Calculated properties

formula; case; functional; remark; result
amorphous WO3 with 4.1 OH per nm² (a model of tungsten's native oxide) on which MoO2Br2 has reacted with a surface O-H* to give O-MoO2Br* and HBr; reaction MoO2Br* + H2 → MoHO2* + HBr, cell footprint 1.46 nm²; HSE06-D3(BJ)//r2SCAN+rVV10; "not checked against measurements; one patch of a glass that a learned potential made"; "activation barrier (from the adsorbed state) 1.01 eV; transition-state energy (relative to the separated reactants) 0.86 eV; reaction energy (from the separated reactants to the adsorbed products) 0.73 eV; reaction energy (from the separated reactants to the separated products) 1.17 eV; desorption energy of the gaseous product 0.44 eV"
methylated amorphous SiO2 (a model of SiOCH), with 2.8 Si-CH3 and 1.4 OH per nm², carrying the product of O-H* + Mo(C6H6)2 → O-Mo(C6H6)(C6H6·H)*; reaction Mo(C6H6)(C6H6·H)* + H2 → MoH(C6H6)* + C6H6·H2, cell footprint 1.45 nm²; ωB97M-V//r2SCAN+rVV10; "not checked against measurements; a lower path may exist; one patch of a glass that a learned potential made; the slab may have a lower form"; "activation barrier (from the adsorbed state) 1.19 eV; transition-state energy (relative to the separated reactants) 1.11 eV"
W(110), with half a layer of O in threefold hollows (2×1); "reaction Ru(EtCp)2 → C14H17Ru* + H* (by C-H scission, on the surface's metal atoms; Ru(EtCp)2 = bis(ethylcyclopentadienyl)ruthenium), 1.13 nm² cell"; optB88-vdW//r2SCAN+rVV10; r2SCAN+rVV10 missed its lab check on barriers; "activation barrier (from the adsorbed state) 0.67 eV; transition-state energy (relative to the separated reactants) -0.40 eV"
clean Ru(0001); "reaction [C5H14NSi]* + Ru(dmpd)2 → dmpd* + [C5H14NSi]Ru(dmpd)* (Ru(dmpd)2 = bis(2,4-dimethylpentadienyl)ruthenium) at a full inhibitor layer of (dimethylamino)trimethylsilane (bound by SiMe3(NMe2) → SiC5H14N* + ½ H2; 1.9 per nm²), cell footprint 1.57 nm²"; rev-vdW-DF2//r2SCAN+rVV10; "not checked against measurements; from a constrained structure, not a true saddle"; activation barrier (from the adsorbed state) 4.05 eV
amorphous InGaZnO4 with 6.9 OH per nm²; reaction O-H* + RuCp2 → O-Ru(C5H5)* + CpH (RuCp2 = bis(cyclopentadienyl)ruthenium), 1.16 nm² cell; r2SCAN+rVV10; "this method missed its lab check on barriers; one patch of a glass that a learned potential made; the slab has a lower form"; "activation barrier (from the adsorbed state) 1.94 eV; transition-state energy (relative to the separated reactants) 0.92 eV"
NH2- and H-passivated Si(100)-(2×1) with one of each on every dimer and the NH2 groups lined up on a single side of the row; reaction Si-H* + Hf(MeCp)2Me(OMe) → Si-Hf(MeCp)2(OMe)* + CH4 (Hf(MeCp)2Me(OMe) = methoxo(methyl)bis(methylcyclopentadienyl)hafnium), cell footprint 1.18 nm²; HSE06-D3(BJ)//r2SCAN+rVV10; "r2SCAN+rVV10 missed its lab check on barriers; crowded by its periodic images"; activation barrier (from the adsorbed state) 1.46 eV
amorphous MoO3 with 4.1 OH per nm² (a model of molybdenum's native oxide), carrying the product of O-H* + Ru(acac)2(CO)2 → O-Ru(acac)(CO)2* + Hacac; reaction Ru(acac)(CO)2* + H2 → RuH(CO)2* + Hacac, 1.46 nm² cell; optB88-vdW//r2SCAN+rVV10; "not checked against measurements; a lower path may exist; one patch of a glass that a learned potential made; the precursor's own reaction is doubtful"; "activation barrier (from the adsorbed state) 1.88 eV; transition-state energy (relative to the separated reactants) 1.82 eV"
OH-terminated amorphous HfO2 (6.7 OH nm⁻²); "reaction [C2H5O]* + Hf(NEtMe)4 → NEtMe* + [C2H5O]Hf(NEtMe)3 (Hf(NEtMe)4 = tetrakis(ethylmethylamido)hafnium) at a full inhibitor layer of ethanol (bound by EtOH + OH* → C2H5O* + H2O; 5.9 per nm²), less one molecule per cell,, cell footprint 1.19 nm²"; r2SCAN+rVV10; "not checked against measurements; crowded by its periodic images; from a constrained structure, not a true saddle; one patch of a glass that a learned potential made"; activation barrier (from the adsorbed state) 2.02 eV